Compound & System & Theory & Remark & Result \\
\hline
amorphous SiO$_2$ with 4.1 OH/nm² & reaction O-H* + SiMe2(nBu)(NMe2) → O-SiMe2(nBu)* + HNMe2 (SiMe2(nBu)(NMe2) = butyl(dimethylamino)dimethylsilane), 10 Pa gas pressure, 1.45 nm² cell & transition-state theory on rev-vdW-DF2//r²SCAN+rVV10 & this method missed its lab check on sticking probabilities; one patch of a glass that a learned potential made; the slab has a lower form; with estimated vibrations & Arrhenius activation energy for reaction from the adsorbed state (250 °C) 0.71 eV; log10[k(250 °C)/s⁻¹] for the adsorbed precursor state reacting 5.0; log10(k$_{rev}$/s⁻¹) at 250 °C 6.5; log10 of the reaction probability per impingement at T = 250 °C -4.0 \\
(3 NH$_2$ + 1 NH$_3$) per 4 top Al atoms on AlN(0001) & reaction N-H* + Hf(NMe2)4 → N-Hf(NMe2)3* + HNMe2 (Hf(NMe2)4 = tetrakis(dimethylamido)hafnium), 10 Pa gas pressure, 1.00 nm² cell & transition-state theory on HSE06-D3(BJ)//r²SCAN+rVV10 & r2SCAN+rVV10 missed its lab check on sticking probabilities; crowded by its periodic images; the polar slab has an unscreened field & Arrhenius activation energy for reaction from the adsorbed state (250 °C) 0.66 eV; log10[k(250 °C)/s⁻¹] for the adsorbed precursor state reacting 4.7; log10 of the reaction probability per impingement at T = 250 °C -8.7 \\
wz-CoO(0001) with 5.7 bridging OH nm⁻², as a model of the native oxide on cobalt & reaction O-H* + Hf(NMe2)4 → O-Hf(NMe2)3* + HNMe2 (Hf(NMe2)4 = tetrakis(dimethylamido)hafnium) at a full inhibitor layer of aniline (bound by aniline + OH* → C6H6N* + H2O; 3.6 per nm²), 10 Pa gas pressure, 1.40 nm² cell & transition-state theory on rev-vdW-DF2//r²SCAN+rVV10 & not checked against measurements; this method nearly closes the oxide's gap; with estimated vibrations & Arrhenius activation energy for reaction from the adsorbed state (250 °C) 1.11 eV; log10[k(250 °C)/s⁻¹] for the adsorbed precursor state reacting -2.9; log10 of the reaction probability per impingement at T = 250 °C -16.8 \\
hydroxylated m-ZrO$_2$(-111) with 4.5 bridging OH/nm² & reaction [C4H8O]H* + HfCl4 → [C4H8O]HfCl3* + HCl at a full inhibitor layer of butanal (bound by butanal + H* → C4H9O*; 3.0 per nm²), 10 Pa gas pressure, 1.33 nm² cell & transition-state theory on HSE06-D3(BJ)//r²SCAN+rVV10 & not checked against measurements; an unconfirmed saddle; with estimated vibrations & Arrhenius activation energy for reaction from the adsorbed state (250 °C) 0.31 eV; log10[k(250 °C)/s⁻¹] for the adsorbed precursor state reacting 10.1; log10 of the reaction probability per impingement at T = 250 °C 0.0 \\
bare Ru(0001) & reaction Ru(cymene)(chd) → C16H21Ru* + H* (by C-H scission; Ru(cymene)(chd) = (1,3-cyclohexadiene)(p-cymene)ruthenium) at a full inhibitor layer of acetic acid (bound by AcOH → C2H3O2* + ½ H2; 7.6 per nm²), less one molecule per cell,, 1.57 nm² cell, gas at 10 Pa & transition-state theory on r²SCAN+rVV10 & not checked against measurements; with estimated vibrations & Arrhenius activation energy for reaction from the adsorbed state (250 °C) 1.23 eV; base-10 logarithm of the Arrhenius A factor for reaction from the adsorbed precursor state in s⁻¹ at 250 °C 12.3; log10[k(250 °C)/s⁻¹] for the adsorbed precursor state reacting 0.4; log10(k$_{rev}$/s⁻¹) at 250 °C 8.9; log10 of the reaction probability per impingement at T = 250 °C -14.1 \\
amorphous Al2O3 with 7.2 OH per nm² & reaction Mo(CO)6 → Mo(CO)5* + CO at a full inhibitor layer of iodoethane (bound by EtI + H* → C2H5* + HI; 4.5 per nm²), less one molecule per cell,, 1.11 nm² cell, gas at 10 Pa & transition-state theory on HSE06-D3(BJ)//r²SCAN+rVV10 & not checked against measurements; an unconfirmed saddle; one patch of a glass that a learned potential made; the slab has a lower form; with estimated vibrations & Arrhenius activation energy for reaction from the adsorbed state (250 °C) 1.35 eV; log10[k(250 °C)/s⁻¹] for the adsorbed precursor state reacting -0.9; log10(k$_{rev}$/s⁻¹) at 250 °C 10.0; log10 of the reaction probability per impingement at T = 250 °C -12.5 \\
amorphous HfO2 with 6.7 OH per nm² & reaction Ru(tmm)(CO)3 → Ru(tmm)(CO)2* + CO (Ru(tmm)(CO)3 = tricarbonyl(trimethylenemethane)ruthenium) at a full inhibitor layer of bis(dimethylamino)dimethylsilane (bound by SiMe2(NMe2)2 + H* → SiC4H12N* + C2H7N; 1.7 per nm²), less one molecule per cell,, 1.19 nm² cell, gas at 10 Pa & transition-state theory on ωB97M-V//r²SCAN+rVV10 & not checked against measurements; a spectator ligand has slipped on or left its metal; one patch of a glass that a learned potential made; with estimated vibrations & Arrhenius activation energy for reaction from the adsorbed state (250 °C) 1.77 eV; log10[k(250 °C)/s⁻¹] for the adsorbed precursor state reacting -3.9; log10(k$_{rev}$/s⁻¹) at 250 °C 3.0; log10 of the reaction probability per impingement at T = 250 °C -11.9 \\
clean (110) surface of tungsten & reaction Mo(PhEt)2 → C16H19Mo* + H* (by C-H scission; Mo(PhEt)2 = bis(ethylbenzene)molybdenum), 10 Pa gas pressure, 1.13 nm² cell & transition-state theory on optB88-vdW//r²SCAN+rVV10 & r2SCAN+rVV10 missed its lab check on sticking probabilities; a lower, reacted state exists; crowded by its periodic images; the adsorbed molecule has a nearly broken bond & Arrhenius activation energy for reaction from the adsorbed state (250 °C) 0.74 eV; log10[k(250 °C)/s⁻¹] for the adsorbed precursor state reacting 4.0 \\
NH$_2$/NH-terminated amorphous Si$_3$N$_4$ (4.3 NH$_2$/nm², 4.3 NH/nm²) & reaction [C8H17O3P]H* + MoCl5 → [C8H17O3P]MoCl4* + HCl at a full inhibitor layer of octylphosphonic acid (bound by OctPO3H2 + NH2* → PC8H18O3* + NH3; 4.3 per nm²), less one molecule per cell,, 10 Pa gas pressure, 1.16 nm² cell & transition-state theory on rev-vdW-DF2//r²SCAN+rVV10 & not checked against measurements; an unconfirmed saddle; its edge-sharing tetrahedra may be unusually reactive; one patch of a glass that a learned potential made; the reference layer relaxed to a lower form; the slab has a lower form; with estimated vibrations & Arrhenius activation energy for reaction from the adsorbed state (400 °C) 0.97 eV; log10[k(400 °C)/s⁻¹] for the adsorbed precursor state reacting 4.6; log10 of the reaction probability per impingement at T = 400 °C -9.6 \\
clean (111) surface of copper & reaction OctPO3H2 → C8H18O3P* + H* (by O-H scission; OctPO3H2 = octylphosphonic acid), 10 Pa gas pressure, 1.48 nm² cell & transition-state theory on optB88-vdW//r²SCAN+rVV10 & r2SCAN+rVV10 missed its lab check on sticking probabilities; crowded by its periodic images & Arrhenius activation energy for reaction from the adsorbed state (250 °C) 0.61 eV; log10[k(250 °C)/s⁻¹] for the adsorbed precursor state reacting 7.5; log10(k$_{rev}$/s⁻¹) at 250 °C 5.9; log10 of the reaction probability per impingement at T = 250 °C 0.0 \\
TiN(100) (clean surface) & reaction [C4H10O3Si]H* + Ru(EtCp)2 → [C4H10O3Si]Ru(EtCp)* + EtCpH (Ru(EtCp)2 = bis(ethylcyclopentadienyl)ruthenium) at a full inhibitor layer of butyltrihydroxysilane (bound by Si(nBu)(OH)3 → SiC4H11O3* + ½ H2; 5.6 per nm²), 10 Pa gas pressure, 1.78 nm² cell & transition-state theory on optB88-vdW//r²SCAN+rVV10 & not checked against measurements; from a constrained structure, not a true saddle; its electronic state is in doubt; with estimated vibrations & Arrhenius activation energy for reaction from the adsorbed state (250 °C) 8.66 eV; log10[k(250 °C)/s⁻¹] for the adsorbed precursor state reacting -69.9 \\
clean (110) surface of molybdenum & reaction RuO4 → Ru* + O* + O* + O* + O*, 10 Pa gas pressure, 1.12 nm² cell & transition-state theory on r²SCAN+rVV10 & this method missed its lab check on sticking probabilities & Arrhenius activation energy for reaction from the adsorbed state (250 °C) 2.84 eV; base-10 logarithm of the Arrhenius A factor for reaction from the adsorbed precursor state in s⁻¹ at 250 °C 13.9; log10[k(250 °C)/s⁻¹] for the adsorbed precursor state reacting -13.4; log10(k$_{rev}$/s⁻¹) at 250 °C -62.8; log10 of the reaction probability per impingement at T = 250 °C 0.0 \\
Cu2O(100) with 5.6 bridging OH per nm² (a model of copper's native oxide) & reaction Ru(tmm)(CO)3 → Ru(tmm)(CO)2* + CO (Ru(tmm)(CO)3 = tricarbonyl(trimethylenemethane)ruthenium) at a full inhibitor layer of 3-hexyne (bound by hexyne + H* → C6H11*; 2.8 per nm²), 1.43 nm² cell, gas at 10 Pa & transition-state theory on r²SCAN+rVV10 & not checked against measurements; a higher saddle may lie on the way; an unconfirmed saddle; with estimated vibrations & Arrhenius activation energy for reaction from the adsorbed state (250 °C) 2.63 eV; base-10 logarithm of the Arrhenius A factor for reaction from the adsorbed precursor state in s⁻¹ at 250 °C 12.4; log10[k(250 °C)/s⁻¹] for the adsorbed precursor state reacting -12.9; log10(k$_{rev}$/s⁻¹) at 250 °C 10.9; log10 of the reaction probability per impingement at T = 250 °C -26.5 \\